First-principles data

Formula & Space group & System & Method & Remark & Result \\
\hline
NbFeGe(010) slab & Pnma & 7.6-Å-thick slab & PBEsol & - & density of states within about 0.2 eV of the Fermi level 0.857 states/eV per atom; spin polarisation near the Fermi level -7.16 %; largest spin moment on one atom 2.274 μB \\
RuCu8 & I4/mmm & - & PBEsol & - & elastic constant C33 213.8 GPa; elastic constant C44 93.76 GPa; highest zone-centre vibration of the computed cell 239.3 cm⁻¹; Poisson's ratio (Hill average) 0.364; longitudinal speed of sound in a polycrystal 5.134 km/s; transverse speed of sound in a polycrystal 2.372 km/s \\
L1₁-ordered PtCu & - & Sn_{Pt} center, 1 out of 16 & r²SCAN+rVV10 & - & density of states within about 0.4 eV of the Fermi level 0.464 states/eV per atom \\
ordered AlSb₀.₃₇₅P₀.₆₂₅ & C2 & - & PBEsol & - & formation energy -0.26 eV per atom \\
LuCu₆O₈ & Fm3̄m & Ag_{Cu} center, 16.7% Ag doping & HSE06 & - & density of states within about 0.4 eV of the Fermi level 0.305 states/eV per atom \\
cubic perovskite BaNbO₃ & - & Ca_{Ba} center, 1 out of 8 & PBEsol & - & lattice constant a 4.062 Å; mean distance from the doped site to its 12 nearest neighbours 2.832 Å; change in volume per atom -0.803 % \\
antiperovskite Ni₃InN & - & Sc_{In} center, 1 out of 8 & rev-vdW-DF2 & doubtful: it includes the strain energy of another functional's geometry & substitution energy -1.28 eV \\
VNi₂Al(110) slab & Fm3̄m & 4.1-Å-thick slab & HSE06 & - & density of states within about 0.2 eV of the Fermi level 0.410 states/eV per atom \\